Computed values

When the (101) surface of Sc2Sb [P4/nmm] (7.3 Å film) is calculated with r2SCAN, the work function is 2.5 eV. When the (001) facet of NbPtAu [Cmcm, orthorhombic] (11.6 Å film) is calculated with PBEsol, the density of states within about 0.2 eV of the Fermi level is 0.875 states/eV per atom. We ran PBEsol on rock-salt SnSe [Fm-3m] (remark: doubtful: the k-points may have missed a band edge, or a crossing of bands) and found that its calculated gap between filled and empty levels is 0.034 eV. When the (001) facet of ScZr2Bi [Cmcm, orthorhombic] (4.3 Å film) is calculated with PBEsol, the density of states within about 0.2 eV of the Fermi level is 1.303 states/eV per atom. When Fe3Co2 [P4/mmm, tetragonal] is calculated with GAM, the density of states within about 0.2 eV of the Fermi level is 0.430 states/eV per atom, the spin polarisation near the Fermi level is -38.74 % and the largest spin moment on one atom is 2.910 μB. When vanadium at the silicon position in cubic CaSiO3 perovskite (1 in 8) is calculated with HSE06, the calculated gap between filled and empty levels is 2.822 eV, the net spin moment of the cell is 1 μB and the largest spin moment on one atom is 0.936 μB. We ran r2SCAN on Cu2MnGeTe4 [Fmm2, orthorhombic] and found that its lattice constant a is 8.636 Å, its lattice constant b is 8.638 Å, its lattice constant c is 11.95 Å, its density is 5.699 g/cm³, its mean distance to the nearest neighbour is 2.597 Å and its mean distance from Mn to its 4 nearest neighbours is 2.737 Å. We ran rev-vdW-DF2 on the (100) facet of Al2S3 [C2/m, monoclinic] (22.3 Å film) and found that its ionization energy is 6.3 eV. We ran TASK on a 2D sheet of Sn2NiF6 [P-3, trigonal] (2 layers) and found that its largest spin moment on one atom is 1.780 μB. We ran r2SCAN on the (11-20) facet of LaNiO6I [P312, trigonal] (10.4 Å film) and found that its largest spin moment on one atom is 0.901 μB. When IrNi5 [P-62m] is calculated with PBEsol (remark: without LO-TO splitting), the top optical phonon is 285 cm-1. When HfPtSe3Te [P1, triclinic] is calculated with rVV10 (remark: doubtful: it relaxed to a cell whose proportions differ from the given one's by over 8%), the calculated band gap is 0.0 eV. We ran HSE06 on Zn2SnSiP4 [I-4, tetragonal] and found that its calculated widest gap near the Fermi level is 1.964 eV and its calculated gap between filled and empty levels is 1.964 eV. We ran HSE06 on Li5CuO4 [C2/m, monoclinic] and found that its calculated widest gap near the Fermi level is 2.749 eV and its calculated gap between filled and empty levels is 2.749 eV. When the point defect Se_Cl (6-fold site) in Cs2ScCl5 [P4/mmm, tetragonal] (1 in 20) is calculated with r2SCAN, the substitution energy is 3.2 eV. When a (100) thin film of NiAl2 (about 8 Å thick ({100} on the underlying tetragonal axes), with In for the outermost Al) is calculated with optB88-vdW, the work function is 4.3 eV. When the (100) facet of Mg2ZnO3 [P4/nmm, tetragonal] (9.0 Å film) is calculated with HSE06, the electron affinity is 2.9 eV. When the point defect I_Te in NaGaTe2 [I-42d, tetragonal] (1 in 16) is calculated with LDA (remark: doubtful: the moment doesn't fit the electron count, so bands are partly filled on this k-mesh), the net spin moment of the cell is 0.750 μB and the largest spin moment on one atom is 0.134 μB. We ran PET-OMAD-S (machine-learned potential) on Mg2Sb3As [Cm, monoclinic] and found that its volume is 26 Å³/atom. When the point defect Vac_Zn[0] in ZnTiO3 [P-1, triclinic] (30-atom cell, from the pure elements) is calculated with HSE06, the defect formation energy is 6.3 eV. When Cs2GeCl5I [I4mm, tetragonal] is calculated with HSE06, the hole mass (harmonic mean over directions) is 1.244 m_e. When ZrCr6Ge6 [P6/mmm, hexagonal] is calculated with LDA, the density of states within about 0.4 eV of the Fermi level is 0.866 states/eV per atom. When the point defect Lu_Y in Y3AlO [Pm-3m, cubic] (1 in 24) is calculated with HSE06, the density of states within about 0.4 eV of the Fermi level is 0.509 states/eV per atom. When the (001) surface of NbCoAl [Pnma] (10.9 Å film) is calculated with r2SCAN, the surface energy is 2.3 J/m2. When InAlSe2 [C2/m, monoclinic] is calculated with PBEsol, the energy of formation is -0.6 eV/atom. When the (10-10) facet of Sc4PdCu2Ga [R-3m, rhombohedral] (6.6 Å film) is calculated with GAM, the density of states within about 0.2 eV of the Fermi level is 0.932 states/eV per atom. We ran HSE06 on the (101) facet of Zr4PtSi [P4/mcc, tetragonal] (4.2 Å film) (remark: doubtful: it includes the strain energy of another functional's geometry) and found that its surface energy is 1.9 J/m2. When the (010) facet of LaCrOSe2 [C2/m, monoclinic] (5.8 Å film) is calculated with HSE06, the largest spin moment on one atom is 3.649 μB. We ran r2SCAN on CaPtPb2O6 [Cmmm, orthorhombic] and found that its density of states within about 0.4 eV of the Fermi level is 0.248 states/eV per atom. We ran PBEsol on the point defect Rb_i[0] in Rb2Mn3S4 [C2/m, monoclinic] (36-atom cell, from the pure elements) (remark: not the ground state) and found that its defect formation energy is 0.8 eV. We ran PBEsol+D3(BJ) on a neutral Na vacancy (site 2 of 2) in Na2BiInSe4 [P2/m] (32-atom cell) (remark: doubtful) and found that its net spin moment of the cell is 0.398 μB and its largest spin moment on one atom is 0.036 μB. When the (100) facet of RuNiGeSi [P2_1, monoclinic] (13.9 Å film) is calculated with r2SCAN, the work function is 4.3 eV.